r²SCAN ΔSCF run on cubic ZnSe, interstitial hydrogen (H_i), charge -1, atom: Se with 4 Zn at 2.42 to 2.90 Å, 4.7 Å from the defect (remark: such values missed their lab check, which had only other elements) finished: ΔEB(Se 3d) relative to the perfect crystal = -0.66 eV, initial-state contribution to the Se 3d core-level shift relative to the perfect crystal = -0.64 eV, core-hole screening component of the selenium 3d XPS chemical shift vs. the defect-free crystal = -0.02 eV